Relaxed structures from a DFT study of these cases:
- MoF6 adsorbed on hydroxylated monoclinic HfO2(-111), with 2.3 terminal OH and 2.3 bridging OH per nm²
- the reaction O-H* + MoF6 → O-MoF5* + HF (with that O pulled off the surface) on hydroxylated monoclinic HfO2(-111), with 2.3 terminal OH and 2.3 bridging OH per nm²
- the reaction MoF6 → MoF5* + F* on hydroxylated monoclinic HfO2(-111), with 2.3 terminal OH and 2.3 bridging OH per nm²

They can include metastable forms and reference structures, such as a clean host or a free molecule. Learned potentials proposed many of the starting structures, and made any amorphous part.

A slab (F6H12Hf36MoO78), relaxed in r2SCAN+rVV10 with the first 45 atoms held:
133
Lattice="11.8704 0 0 -4.9449 11.0328 0 0 0 30" pbc="T T F"
H 5.751 0.775 6.004
H 0.148 4.439 6
H 6.411 8.122 6.001
O 6.536 0.742 6.556
O 0.933 4.409 6.553
O 7.196 8.091 6.554
H 7.313 2.317 6.789
H 1.708 5.995 6.787
H -3.897 9.674 6.787
O 7.827 3.063 7.194
O 2.221 6.74 7.193
O -3.384 10.418 7.194
O 10.59 0.437 7.717
O 4.985 4.115 7.717
O -0.62 7.793 7.717
O 4.18 0.523 7.891
O -1.425 4.201 7.891
O 4.84 7.878 7.891
O 1.743 1.992 8.309
Hf 9.5 2.307 8.263
O 8.008 5.67 8.308
Hf 3.895 5.984 8.263
O 2.403 9.348 8.307
Hf -1.71 9.662 8.263
Hf 6.26 0.164 8.485
O 8.253 0.694 8.528
Hf 3.756 2.563 8.468
Hf 0.655 3.841 8.484
O 2.648 4.372 8.528
Hf -1.849 6.241 8.467
Hf 6.92 7.519 8.484
O -2.957 8.05 8.527
Hf 4.416 9.918 8.467
Hf 0.508 0.409 8.787
Hf 6.774 4.087 8.787
Hf 1.168 7.764 8.787
O 5.817 2.116 9.188
O 0.213 5.793 9.187
O 6.478 9.47 9.187
O -0.556 2.245 9.378
O 5.71 5.923 9.378
O 0.104 9.6 9.378
O 8.502 3.201 9.728
O 2.897 6.879 9.728
O -2.708 10.556 9.728
O 3.703 2.776 10.42
O -1.904 6.468 10.437
O 4.374 10.145 10.434
O 6.61 0.139 10.789
O 1.008 3.823 10.781
O 7.299 7.532 10.804
O 6.473 3.992 10.943
O 0.863 7.668 10.942
O 0.206 0.285 10.953
Hf 5.494 1.975 11.284
Hf -0.126 5.663 11.304
Hf 6.158 9.332 11.293
Hf -0.273 2.28 11.541
Hf 6.009 5.982 11.539
O 4.872 7.771 11.527
O 4.217 0.409 11.598
O -1.39 4.083 11.561
Hf 0.387 9.642 11.584
O 9.635 1.664 11.7
Hf 8.51 3.495 11.745
O 4.047 5.365 11.727
Hf 2.904 7.184 11.742
O -1.588 9.04 11.703
Hf -2.691 10.843 11.763
Hf 8.355 0.116 11.989
Hf 2.753 3.811 11.952
Hf -2.815 7.467 12.028
O 1.777 1.786 12.34
O 2.422 9.162 12.348
O 8.047 5.488 12.359
O 7.23 1.944 12.477
O 1.632 5.644 12.484
O -3.984 9.313 12.598
O 4.496 2.928 12.82
O -1.054 6.633 12.872
O 5.172 10.252 12.873
O 6.073 6.465 13.545
O -0.261 2.612 13.558
O 0.373 9.937 13.633
O 8.861 3.489 13.865
O 3.222 7.212 13.895
O 2.424 3.711 14.031
O -2.334 10.866 13.981
O 8.031 0.021 14.098
O -3.072 7.412 14.145
Hf 1.484 1.722 14.455
Hf 7.753 5.371 14.472
Hf 2.132 9.037 14.479
O 6.463 3.859 14.575
O 0.213 0.144 14.781
Hf 7.642 2.017 14.785
Hf 4.491 3.298 14.754
O 0.006 5.041 14.796
Hf 1.997 5.618 14.789
Hf -3.643 9.351 14.813
Hf 5.132 10.58 14.817
O 5.659 1.506 14.916
Hf -1.079 6.776 14.924
Hf 5.008 7.167 15.045
O 0.918 7.441 14.974
Hf -1.269 3.426 15.071
O 6.332 8.806 15.084
Hf -0.537 11.011 15.149
O 9.702 1.508 15.394
O 4.079 5.289 15.363
O 3.256 1.787 15.495
O 9.51 5.233 15.511
O 3.925 8.993 15.546
O -1.472 8.983 15.677
O 1.226 10.09 16.044
O 0.448 2.666 16.095
O 6.602 6.206 16.09
H 0.967 3.419 16.49
F -3.436 7.957 16.635
O 7.656 2.698 16.653
O 1.765 4.963 16.697
H 7.157 6.711 16.701
H 1.156 9.767 16.948
O -3.354 10.177 16.888
F -1.147 7.057 17.042
H 1.717 0.048 17.209
F -0.993 10.862 17.155
H 8.216 2.327 17.338
H 2.535 4.935 17.269
Mo -1.905 8.932 17.57
F -0.167 8.871 18.195
F -2.564 7.76 18.82
F -2.201 10.069 19.013

A slab (F6H12Hf36MoO78), relaxed in r2SCAN+rVV10 with the first 45 atoms held:
133
Lattice="11.8704 0 0 -4.9449 11.0328 0 0 0 30" pbc="T T F"
H 5.751 0.775 6.004
H 0.148 4.439 6
H 6.411 8.122 6.001
O 6.536 0.742 6.556
O 0.933 4.409 6.553
O 7.196 8.091 6.554
H 7.313 2.317 6.789
H 1.708 5.995 6.787
H -3.897 9.674 6.787
O 7.827 3.063 7.194
O 2.221 6.74 7.193
O -3.384 10.418 7.194
O 10.59 0.437 7.717
O 4.985 4.115 7.717
O -0.62 7.793 7.717
O 4.18 0.523 7.891
O -1.425 4.201 7.891
O 4.84 7.878 7.891
O 1.743 1.992 8.309
Hf 9.5 2.307 8.263
O 8.008 5.67 8.308
Hf 3.895 5.984 8.263
O 2.403 9.348 8.307
Hf -1.71 9.662 8.263
Hf 6.26 0.164 8.485
O 8.253 0.694 8.528
Hf 3.756 2.563 8.468
Hf 0.655 3.841 8.484
O 2.648 4.372 8.528
Hf -1.849 6.241 8.467
Hf 6.92 7.519 8.484
O -2.957 8.05 8.527
Hf 4.416 9.918 8.467
Hf 0.508 0.409 8.787
Hf 6.774 4.087 8.787
Hf 1.168 7.764 8.787
O 5.817 2.116 9.188
O 0.213 5.793 9.187
O 6.478 9.47 9.187
O -0.556 2.245 9.378
O 5.71 5.923 9.378
O 0.104 9.6 9.378
O 8.502 3.201 9.728
O 2.897 6.879 9.728
O -2.708 10.556 9.728
O 3.699 2.771 10.428
O -1.91 6.462 10.441
O 4.369 10.127 10.428
O 6.604 0.136 10.787
O 1.009 3.826 10.781
O 7.294 7.516 10.808
O 6.48 3.994 10.937
O 0.859 7.663 10.943
O 0.209 0.285 10.957
Hf 5.491 1.977 11.287
Hf -0.128 5.665 11.309
Hf 6.16 9.327 11.293
Hf -0.26 2.278 11.537
Hf 6.001 5.975 11.536
O 4.223 0.416 11.62
O -1.388 4.082 11.58
O 4.878 7.769 11.571
Hf 0.38 9.636 11.593
O 9.639 1.663 11.694
Hf 8.517 3.483 11.74
O 4.031 5.374 11.688
Hf 2.896 7.18 11.743
O -1.595 9.034 11.683
Hf -2.69 10.847 11.768
Hf 8.353 0.112 11.968
Hf 2.754 3.817 11.962
Hf -2.813 7.464 12.037
O 1.791 1.796 12.349
O 8.047 5.474 12.369
O 2.414 9.157 12.355
O 7.23 1.947 12.473
O 1.628 5.641 12.492
O -3.978 9.295 12.58
O 4.563 3.033 12.819
O 5.159 10.258 12.849
O -1.067 6.637 12.88
O -0.243 2.611 13.545
O 6.045 6.344 13.573
O 0.321 9.859 13.639
O 8.8 3.476 13.879
O 3.219 7.184 13.904
O -2.337 10.869 13.943
O 2.442 3.708 14.046
O 8.032 0.01 14.064
O -3.1 7.383 14.19
Hf 1.487 1.696 14.485
Hf 7.77 5.341 14.462
Hf 2.095 9.037 14.49
O 0.165 0.142 14.693
O 5.612 1.456 14.728
Hf 7.603 1.937 14.801
Hf 4.501 3.274 14.768
O 0.006 5.044 14.793
Hf 1.996 5.604 14.818
Hf -3.666 9.362 14.798
Hf 5.111 10.583 14.792
Hf -1.077 6.778 14.943
Hf -1.257 3.418 15.037
O 6.525 3.816 14.985
Hf 4.979 7.168 15.028
O 0.916 7.425 15
O 6.294 8.785 14.976
Hf -0.575 10.98 15.171
O 9.677 1.551 15.402
O 4.094 5.289 15.433
O 3.282 1.792 15.502
O 9.498 5.19 15.521
O 3.909 9.005 15.534
O -1.464 8.973 15.66
O 1.226 10.114 16.018
O 0.428 2.663 16.079
O 6.649 6.289 16.161
H 0.947 3.398 16.505
F -3.144 10.523 16.493
H 1.687 10.77 16.579
O 1.742 4.937 16.713
H 6.376 5.541 16.706
O 7.331 1.499 16.751
O -3.621 8.309 16.787
H 7.876 7.413 16.921
F -1.317 7.034 17.003
F -0.91 10.81 17.22
H 8.093 1.5 17.336
H 2.491 4.916 17.313
Mo -1.957 9.002 17.551
F -0.311 8.769 18.299
F -2.599 10.177 18.8
F -2.506 7.817 18.877

A slab (F6H12Hf36MoO78), relaxed in r2SCAN+rVV10 with the first 45 atoms held:
133
Lattice="11.8704 0 0 -4.9449 11.0328 0 0 0 30" pbc="T T F"
H 5.751 0.775 6.004
H 0.148 4.439 6
H 6.411 8.122 6.001
O 6.536 0.742 6.556
O 0.933 4.409 6.553
O 7.196 8.091 6.554
H 7.313 2.317 6.789
H 1.708 5.995 6.787
H -3.897 9.674 6.787
O 7.827 3.063 7.194
O 2.221 6.74 7.193
O -3.384 10.418 7.194
O 10.59 0.437 7.717
O 4.985 4.115 7.717
O -0.62 7.793 7.717
O 4.18 0.523 7.891
O -1.425 4.201 7.891
O 4.84 7.878 7.891
O 1.743 1.992 8.309
Hf 9.5 2.307 8.263
O 8.008 5.67 8.308
Hf 3.895 5.984 8.263
O 2.403 9.348 8.307
Hf -1.71 9.662 8.263
Hf 6.26 0.164 8.485
O 8.253 0.694 8.528
Hf 3.756 2.563 8.468
Hf 0.655 3.841 8.484
O 2.648 4.372 8.528
Hf -1.849 6.241 8.467
Hf 6.92 7.519 8.484
O -2.957 8.05 8.527
Hf 4.416 9.918 8.467
Hf 0.508 0.409 8.787
Hf 6.774 4.087 8.787
Hf 1.168 7.764 8.787
O 5.817 2.116 9.188
O 0.213 5.793 9.187
O 6.478 9.47 9.187
O -0.556 2.245 9.378
O 5.71 5.923 9.378
O 0.104 9.6 9.378
O 8.502 3.201 9.728
O 2.897 6.879 9.728
O -2.708 10.556 9.728
O 3.697 2.763 10.425
O -1.911 6.455 10.44
O 4.372 10.13 10.432
O 6.603 0.137 10.788
O 1.006 3.824 10.779
O 7.295 7.522 10.81
O 6.476 3.992 10.937
O 0.86 7.664 10.941
O 0.208 0.283 10.952
Hf 5.49 1.976 11.288
Hf -0.129 5.663 11.308
Hf 6.16 9.329 11.297
Hf -0.267 2.276 11.533
Hf 6.003 5.975 11.538
O 4.221 0.413 11.637
O -1.388 4.081 11.581
O 4.878 7.772 11.563
Hf 0.382 9.633 11.586
O 9.637 1.663 11.689
Hf 8.513 3.489 11.747
O 4.032 5.375 11.685
Hf 2.9 7.184 11.744
O -1.599 9.033 11.679
Hf -2.693 10.836 11.763
Hf 8.357 0.112 11.972
Hf 2.755 3.82 11.951
Hf -2.816 7.46 12.036
O 1.786 1.784 12.338
O 2.418 9.162 12.35
O 8.037 5.473 12.376
O 7.233 1.945 12.472
O 1.629 5.643 12.486
O -3.985 9.307 12.596
O 4.546 3.025 12.811
O -1.058 6.638 12.878
O 5.18 10.268 12.867
O -0.261 2.591 13.546
O 6.033 6.362 13.565
O 0.321 9.837 13.63
O 8.817 3.472 13.885
O 3.212 7.198 13.899
O 2.421 3.701 14.026
O -2.355 10.858 13.98
O 8.035 0.006 14.067
O -3.089 7.394 14.151
Hf 1.484 1.714 14.455
Hf 7.739 5.348 14.492
Hf 2.104 9.029 14.487
O 5.607 1.455 14.706
O 0.198 0.144 14.793
Hf 7.604 1.938 14.787
Hf 4.49 3.281 14.761
O -0.006 5.04 14.781
Hf 1.99 5.61 14.793
Hf -3.654 9.344 14.823
Hf 5.124 10.584 14.812
O 6.509 3.797 14.893
Hf -1.089 6.774 14.938
Hf -1.265 3.42 15.041
Hf 4.991 7.156 15.048
O 0.908 7.426 14.991
O 6.312 8.796 15.036
Hf -0.55 10.981 15.135
O 9.677 1.548 15.417
O 4.066 5.28 15.377
O 3.263 1.79 15.496
O 9.491 5.208 15.531
O 3.918 9.004 15.535
O -1.485 8.972 15.673
O 1.215 10.112 16.017
O 0.442 2.666 16.08
O 6.597 6.237 16.103
H 0.957 3.422 16.48
F -3.454 7.963 16.625
H 1.679 10.779 16.565
O 7.305 1.496 16.731
O 1.741 4.936 16.692
H 7.156 6.784 16.674
O -3.366 10.182 16.872
F -1.166 7.049 17.048
F -1.016 10.869 17.141
H 1.699 0.054 17.192
H 8.046 1.523 17.34
H 2.499 4.915 17.281
Mo -1.905 8.943 17.577
F -0.206 8.876 18.22
F -2.598 7.777 18.816
F -2.237 10.09 19.005

A slab (F6H12Hf36MoO78), relaxed in r2SCAN+rVV10 with the first 45 atoms held:
133
Lattice="11.8704 0 0 -4.9449 11.0328 0 0 0 30" pbc="T T F"
H 5.751 0.775 6.004
H 0.148 4.439 6
H 6.411 8.122 6.001
O 6.536 0.742 6.556
O 0.933 4.409 6.553
O 7.196 8.091 6.554
H 7.313 2.317 6.789
H 1.708 5.995 6.787
H -3.897 9.674 6.787
O 7.827 3.063 7.194
O 2.221 6.74 7.193
O -3.384 10.418 7.194
O 10.59 0.437 7.717
O 4.985 4.115 7.717
O -0.62 7.793 7.717
O 4.18 0.523 7.891
O -1.425 4.201 7.891
O 4.84 7.878 7.891
O 1.743 1.992 8.309
Hf 9.5 2.307 8.263
O 8.008 5.67 8.308
Hf 3.895 5.984 8.263
O 2.403 9.348 8.307
Hf -1.71 9.662 8.263
Hf 6.26 0.164 8.485
O 8.253 0.694 8.528
Hf 3.756 2.563 8.468
Hf 0.655 3.841 8.484
O 2.648 4.372 8.528
Hf -1.849 6.241 8.467
Hf 6.92 7.519 8.484
O -2.957 8.05 8.527
Hf 4.416 9.918 8.467
Hf 0.508 0.409 8.787
Hf 6.774 4.087 8.787
Hf 1.168 7.764 8.787
O 5.817 2.116 9.188
O 0.213 5.793 9.187
O 6.478 9.47 9.187
O -0.556 2.245 9.378
O 5.71 5.923 9.378
O 0.104 9.6 9.378
O 8.502 3.201 9.728
O 2.897 6.879 9.728
O -2.708 10.556 9.728
O 3.704 2.788 10.425
O -1.902 6.472 10.433
O 4.376 10.152 10.433
O 6.613 0.148 10.79
O 1.015 3.813 10.785
O 7.3 7.528 10.801
O 6.472 3.991 10.944
O 0.86 7.67 10.946
O 0.212 0.291 10.952
Hf 5.495 1.982 11.284
Hf -0.115 5.655 11.298
Hf 6.152 9.332 11.287
O -1.386 4.077 11.547
Hf 6.004 5.981 11.543
O 4.871 7.771 11.516
O 4.215 0.411 11.57
Hf -0.268 2.28 11.551
Hf 0.39 9.648 11.589
O 9.641 1.667 11.708
Hf 8.514 3.496 11.744
O 4.046 5.364 11.734
Hf 2.901 7.184 11.744
O -1.582 9.033 11.729
Hf -2.681 10.849 11.751
Hf 8.356 0.123 11.99
Hf 2.753 3.811 11.975
Hf -2.816 7.45 12.015
O 2.422 9.172 12.34
O 1.787 1.781 12.358
O 8.048 5.486 12.355
O 7.234 1.951 12.483
O 1.634 5.641 12.472
O -3.977 9.314 12.572
O 4.496 2.918 12.832
O -1.086 6.578 12.862
O 5.177 10.251 12.872
O 6.08 6.469 13.543
O -0.241 2.632 13.572
O 0.381 10 13.63
O 8.88 3.502 13.866
O 3.246 7.235 13.887
O -2.306 10.86 13.989
O 8.041 0.031 14.098
O 2.419 3.716 14.072
O -3.093 7.403 14.166
Hf 1.507 1.718 14.474
Hf 7.755 5.375 14.471
Hf 2.142 9.061 14.464
O 6.482 3.852 14.588
Hf -3.63 9.359 14.73
O 0.233 0.14 14.762
Hf 7.657 2.022 14.793
Hf 4.503 3.297 14.766
Hf 2.032 5.669 14.804
O 0.892 7.478 14.775
Hf 5.149 10.579 14.818
O 0.043 5.034 14.88
Hf -1.064 6.776 14.898
O 5.675 1.498 14.97
Hf -1.263 3.44 15.075
Hf 5.014 7.169 15.055
O 6.357 8.8 15.077
Hf -0.529 11.009 15.185
O 4.124 5.269 15.295
O 9.719 1.509 15.382
O 3.272 1.784 15.509
O 9.509 5.245 15.535
O 3.938 9.007 15.538
O -1.531 8.829 15.709
O 0.432 2.62 16.123
O 6.641 6.252 16.087
O 1.201 10.07 16.052
H 7.194 6.83 16.642
O 7.717 2.721 16.658
H 0.959 3.206 16.683
O 1.974 5.711 16.777
F -3.468 9.77 16.779
H 1.132 9.71 16.945
F -0.766 6.94 16.994
F -1.209 10.754 17.132
H 1.202 6.051 17.242
H 8.269 2.311 17.328
O -3.208 7.498 17.384
Mo -1.79 8.757 17.64
H -2.936 6.659 17.787
F 0.004 8.962 18.111
F -2.469 9.832 18.948
F -1.616 7.604 19.122

A slab (F6H12Hf36MoO78), relaxed in r2SCAN+rVV10 with the first 45 atoms held:
133
Lattice="11.8704 0 0 -4.9449 11.0328 0 0 0 30" pbc="T T F"
H 5.751 0.775 6.004
H 0.148 4.439 6
H 6.411 8.122 6.001
O 6.536 0.742 6.556
O 0.933 4.409 6.553
O 7.196 8.091 6.554
H 7.313 2.317 6.789
H 1.708 5.995 6.787
H -3.897 9.674 6.787
O 7.827 3.063 7.194
O 2.221 6.74 7.193
O -3.384 10.418 7.194
O 10.59 0.437 7.717
O 4.985 4.115 7.717
O -0.62 7.793 7.717
O 4.18 0.523 7.891
O -1.425 4.201 7.891
O 4.84 7.878 7.891
O 1.743 1.992 8.309
Hf 9.5 2.307 8.263
O 8.008 5.67 8.308
Hf 3.895 5.984 8.263
O 2.403 9.348 8.307
Hf -1.71 9.662 8.263
Hf 6.26 0.164 8.485
O 8.253 0.694 8.528
Hf 3.756 2.563 8.468
Hf 0.655 3.841 8.484
O 2.648 4.372 8.528
Hf -1.849 6.241 8.467
Hf 6.92 7.519 8.484
O -2.957 8.05 8.527
Hf 4.416 9.918 8.467
Hf 0.508 0.409 8.787
Hf 6.774 4.087 8.787
Hf 1.168 7.764 8.787
O 5.817 2.116 9.188
O 0.213 5.793 9.187
O 6.478 9.47 9.187
O -0.556 2.245 9.378
O 5.71 5.923 9.378
O 0.104 9.6 9.378
O 8.502 3.201 9.728
O 2.897 6.879 9.728
O -2.708 10.556 9.728
O 3.706 2.797 10.426
O -1.919 6.466 10.439
O 4.378 10.114 10.436
O 6.628 0.128 10.781
O 1.012 3.864 10.8
O 7.292 7.515 10.84
O 6.462 3.986 10.943
O 0.208 0.294 10.952
O 0.872 7.657 10.954
Hf 5.501 1.964 11.279
Hf -0.162 5.679 11.316
Hf 6.179 9.331 11.293
O 4.217 0.411 11.517
Hf -0.272 2.302 11.531
O -1.408 4.073 11.543
Hf 6.003 5.974 11.592
O 4.888 7.771 11.595
Hf 0.381 9.634 11.585
O 9.637 1.658 11.703
Hf 8.498 3.481 11.749
O 4.025 5.368 11.717
Hf 2.928 7.191 11.745
O -1.588 9.033 11.7
Hf -2.682 10.869 11.727
Hf 8.361 0.105 11.97
Hf 2.774 3.793 11.971
Hf -2.794 7.439 12.079
O 1.764 1.847 12.307
O 7.997 5.456 12.376
O 2.454 9.135 12.372
O 7.22 1.937 12.483
O 1.626 5.658 12.537
O -3.957 9.314 12.581
O 4.528 2.929 12.832
O -1.119 6.544 12.891
O 5.213 10.272 12.871
O -0.247 2.664 13.559
O 0.431 10.021 13.573
O 5.944 6.292 13.666
O -2.36 11.001 13.804
O 8.812 3.461 13.878
O 3.289 7.183 14.005
O 8.055 0.031 14.053
O 2.497 3.739 14.117
O -3.269 7.296 14.196
Hf 1.492 1.732 14.436
Hf 7.734 5.328 14.489
Hf 2.093 9.089 14.495
Hf 1.873 5.706 14.631
Hf -3.507 9.399 14.698
O 0.247 0.173 14.793
O 5.584 1.328 14.793
Hf 7.585 1.905 14.804
Hf 4.552 3.05 14.812
O 0.875 7.489 14.795
Hf 5.171 10.659 14.804
O 6.495 3.731 14.928
O -1.502 8.873 14.885
O 0.036 5.058 14.951
Hf -1.29 3.456 15.063
Hf -1.178 6.866 15.085
Hf 5.086 7.366 15.172
O 6.392 8.875 15.155
Hf -0.726 10.783 15.155
O 9.674 1.584 15.441
O 3.937 9.145 15.498
O 3.224 1.674 15.552
O 9.45 5.158 15.578
O 4.027 5.119 15.678
O 0.4 2.6 16.109
O 6.671 6.273 16.095
O 1.024 10.01 16.129
O -2.564 10.317 16.423
H 1.534 10.75 16.546
O 7.319 1.299 16.721
H 0.904 3.095 16.764
F 2.063 5.835 16.77
H 1.967 0.013 16.897
H 6.958 6.277 17.011
O -1.058 7.076 17.032
F 4.75 3.361 17.147
F 4.287 7.001 17.128
H 8.088 1.281 17.296
Mo 3.819 5.035 17.486
H -0.658 7.802 17.514
F 2.555 3.734 17.849
F 5.393 5.226 18.406
F 3.103 5.858 18.968

A slab (F6H12Hf36MoO78), relaxed in r2SCAN+rVV10 with the first 45 atoms held:
133
Lattice="11.8704 0 0 -4.9449 11.0328 0 0 0 30" pbc="T T F"
H 5.751 0.775 6.004
H 0.148 4.439 6
H 6.411 8.122 6.001
O 6.536 0.742 6.556
O 0.933 4.409 6.553
O 7.196 8.091 6.554
H 7.313 2.317 6.789
H 1.708 5.995 6.787
H -3.897 9.674 6.787
O 7.827 3.063 7.194
O 2.221 6.74 7.193
O -3.384 10.418 7.194
O 10.59 0.437 7.717
O 4.985 4.115 7.717
O -0.62 7.793 7.717
O 4.18 0.523 7.891
O -1.425 4.201 7.891
O 4.84 7.878 7.891
O 1.743 1.992 8.309
Hf 9.5 2.307 8.263
O 8.008 5.67 8.308
Hf 3.895 5.984 8.263
O 2.403 9.348 8.307
Hf -1.71 9.662 8.263
Hf 6.26 0.164 8.485
O 8.253 0.694 8.528
Hf 3.756 2.563 8.468
Hf 0.655 3.841 8.484
O 2.648 4.372 8.528
Hf -1.849 6.241 8.467
Hf 6.92 7.519 8.484
O -2.957 8.05 8.527
Hf 4.416 9.918 8.467
Hf 0.508 0.409 8.787
Hf 6.774 4.087 8.787
Hf 1.168 7.764 8.787
O 5.817 2.116 9.188
O 0.213 5.793 9.187
O 6.478 9.47 9.187
O -0.556 2.245 9.378
O 5.71 5.923 9.378
O 0.104 9.6 9.378
O 8.502 3.201 9.728
O 2.897 6.879 9.728
O -2.708 10.556 9.728
O 3.697 2.778 10.434
O -1.919 6.45 10.437
O 4.365 10.103 10.429
O 6.618 0.135 10.773
O 1.015 3.842 10.816
O 7.276 7.496 10.814
O 0.216 0.304 10.945
O 6.463 3.985 10.941
O 0.875 7.652 10.944
Hf 5.494 1.968 11.286
Hf -0.165 5.68 11.33
Hf 6.176 9.326 11.294
Hf -0.267 2.294 11.544
Hf 0.393 9.625 11.54
O 4.22 0.408 11.575
O -1.395 4.08 11.587
Hf 5.998 5.961 11.586
O 4.889 7.772 11.637
O 9.629 1.683 11.667
Hf 8.499 3.495 11.747
O 4.008 5.356 11.682
Hf 2.928 7.179 11.739
O -1.576 9.033 11.694
Hf -2.694 10.846 11.746
Hf 8.369 0.125 11.954
Hf 2.775 3.777 11.994
Hf -2.803 7.446 12.051
O 1.775 1.814 12.362
O 8.002 5.472 12.38
O 2.455 9.135 12.359
O 7.228 1.947 12.476
O 1.628 5.644 12.538
O -3.963 9.295 12.522
O 4.539 2.95 12.848
O 5.225 10.377 12.825
O -1.091 6.606 12.889
O 0.414 9.953 13.545
O -0.259 2.59 13.586
O 5.888 6.169 13.643
O 8.811 3.475 13.88
O -2.414 10.903 13.876
O 8.045 0.022 14.038
O 3.253 7.172 13.992
O 2.498 3.717 14.158
O -3.2 7.324 14.154
Hf 1.473 1.676 14.489
Hf 7.707 5.346 14.502
Hf 2.131 9.067 14.488
Hf 1.844 5.69 14.634
O 5.622 1.349 14.725
O 6.257 8.803 14.732
Hf 7.614 1.922 14.792
Hf 4.552 3.047 14.84
O 0.858 7.504 14.812
Hf -3.599 9.303 14.79
Hf 5.155 10.639 14.777
O 0.002 5.075 14.875
O 0.254 0.112 14.977
O 6.503 3.74 14.97
Hf -0.617 10.789 15.022
Hf -1.296 3.47 15.058
Hf -1.184 6.906 15.115
Hf 5.055 7.317 15.123
O -1.57 9.01 15.341
O 9.668 1.589 15.424
O 3.93 9.142 15.518
O 3.251 1.577 15.553
O 9.456 5.202 15.556
O 4.053 5.126 15.678
O 0.404 2.647 16.101
O 6.717 6.4 16.067
O 1.075 10.043 16.083
H 7.243 7.109 16.528
H 1.588 10.793 16.493
O 7.309 1.295 16.698
F 2.052 5.83 16.746
O -3.864 8.674 16.704
H 0.881 3.046 16.837
F 4.736 3.344 17.124
O -0.915 6.907 17.066
F 4.272 6.997 17.123
H -3.073 8.532 17.236
H 8.056 1.281 17.302
Mo 3.832 5.05 17.491
H -0.281 7.466 17.52
F 2.562 3.753 17.853
F 5.383 5.199 18.416
F 3.092 5.88 18.956

A slab (H12Hf36O78), relaxed in r2SCAN+rVV10 with the first 45 atoms held:
126
Lattice="11.8704 0 0 -4.9449 11.0328 0 0 0 30" pbc="T T F"
H 5.751 0.775 6.004
H 0.148 4.439 6
H 6.411 8.122 6.001
O 6.536 0.742 6.556
O 0.933 4.409 6.553
O 7.196 8.091 6.554
H 7.313 2.317 6.789
H 1.708 5.995 6.787
H -3.897 9.674 6.787
O 7.827 3.063 7.194
O 2.221 6.74 7.193
O -3.384 10.418 7.194
O 10.59 0.437 7.717
O 4.985 4.115 7.717
O -0.62 7.793 7.717
O 4.18 0.523 7.891
O -1.425 4.201 7.891
O 4.84 7.878 7.891
O 1.743 1.992 8.309
Hf 9.5 2.307 8.263
O 8.008 5.67 8.308
Hf 3.895 5.984 8.263
O 2.403 9.348 8.307
Hf -1.71 9.662 8.263
Hf 6.26 0.164 8.485
O 8.253 0.694 8.528
Hf 3.756 2.563 8.468
Hf 0.655 3.841 8.484
O 2.648 4.372 8.528
Hf -1.849 6.241 8.467
Hf 6.92 7.519 8.484
O -2.957 8.05 8.527
Hf 4.416 9.918 8.467
Hf 0.508 0.409 8.787
Hf 6.774 4.087 8.787
Hf 1.168 7.764 8.787
O 5.817 2.115 9.188
O 0.213 5.793 9.187
O 6.478 9.47 9.187
O -0.555 2.245 9.378
O 5.71 5.923 9.378
O 0.105 9.6 9.378
O 8.502 3.201 9.729
O 2.897 6.879 9.728
O -2.708 10.556 9.728
O 3.696 2.761 10.435
O -1.906 6.435 10.433
O 4.36 10.124 10.437
O 6.611 0.146 10.79
O 1.006 3.823 10.786
O 7.275 7.517 10.789
O 0.206 0.295 10.939
O 6.466 3.974 10.939
O 0.865 7.653 10.939
Hf 5.493 1.979 11.297
Hf -0.108 5.65 11.294
Hf 6.142 9.336 11.296
Hf -0.273 2.275 11.549
Hf 6 5.954 11.544
O 4.227 0.411 11.62
O -1.379 4.09 11.63
O 4.883 7.771 11.61
Hf 0.39 9.626 11.552
O 9.621 1.683 11.676
O 4.021 5.358 11.678
O -1.594 9.036 11.674
Hf -2.691 10.861 11.742
Hf 8.507 3.505 11.766
Hf 2.909 7.173 11.76
Hf 8.359 0.121 11.99
Hf 2.755 3.795 11.986
Hf -2.848 7.454 11.977
O 1.765 1.795 12.355
O 8.028 5.477 12.353
O 2.426 9.151 12.361
O 7.234 1.95 12.506
O 1.633 5.625 12.502
O -3.974 9.313 12.531
O 4.545 3.004 12.846
O -1.048 6.686 12.839
O 5.215 10.369 12.852
O -0.29 2.509 13.583
O 5.974 6.221 13.563
O 0.361 9.859 13.589
O 8.795 3.518 13.934
O 3.185 7.202 13.932
O -2.406 10.887 13.906
O 2.413 3.651 14.083
O -3.169 7.34 14.07
O 3.08 11.007 14.086
Hf 1.465 1.687 14.519
Hf 2.137 9.025 14.52
Hf 7.685 5.391 14.576
O 5.587 1.376 14.734
O -0.019 5.064 14.717
Hf -3.62 9.297 14.707
Hf 7.586 1.923 14.805
Hf 4.486 3.203 14.811
Hf 1.984 5.606 14.8
Hf -1.113 6.877 14.801
O 6.265 8.769 14.751
Hf 5.147 10.565 14.82
Hf -1.274 3.469 15.031
O 6.493 3.752 15.007
O 0.887 7.448 15.023
Hf -0.6 10.817 15.045
O 0.262 0.08 15.054
Hf 5.049 7.118 15.074
O 9.659 1.562 15.416
O 4.041 5.227 15.396
O -1.617 8.939 15.448
O 3.257 1.655 15.579
O -2.338 5.353 15.583
O 3.929 9.025 15.584
O 6.681 6.41 16.045
O 0.412 2.72 16.097
O 1.07 10.062 16.105
H 0.922 3.476 16.495
H 7.394 7.536 16.548
H 1.586 10.814 16.505
O 7.29 1.326 16.731
O 1.677 5.02 16.727
O 7.921 8.453 16.719
H -3.136 8.261 17.197
H 8.074 1.288 17.284
H 2.458 4.976 17.283
